PtRu₉ in No. 187, sheared by +1.8% between the [1-100] and [11-20] axes | r2SCAN meta-GGA | mean nearest-neighbour distance 2.626 Å | shortest Pt–X distance (X in the first shell) 2.694 Å | longest Pt–neighbour distance in the first coordination sphere 2.781 Å